Calculated properties

At the r²SCAN level, an O atom (bonded to 2 In, 1 Ga and 1 Zn; 3.63 Å from the defect) at an O vacancy (charge 0; the missing O was bonded to 1 In, 1 Ga and 2 Zn; nearest metals In at 1.5 Å, Ga at 1.8 Å, Zn at 2.2 Å, Zn at 2.7 Å and Ga at 3.5 Å) in a-InGaZnO$_{4}$ (cooling rate 3 K/ps) (remark: not checked against measurements; a learned potential made the glass; includes a lasting rearrangement of the glass; with the core hole its sign may differ) shows an initial-state O 1s binding-energy shift (relative to its element's mean in the defect-free film) of -0.23 eV and an initial-state O 1s binding-energy shift (relative to the same atom without the defect) of -0.01 eV.